{"formula": "tantalum niobium tungsten carbide TaNb₃W₂C₃", "sg": "P3m1", "xc": "PET-MAD-S 1.6 (machine-learned potential)", "elastic constant C44 [GPa]": 71.21, "Poisson's ratio (Hill average)": 0.330, "longitudinal speed of sound in a polycrystal [km/s]": 5.702, "transverse speed of sound in a polycrystal [km/s]": 2.874, "elastic Debye temperature [K]": 403.3}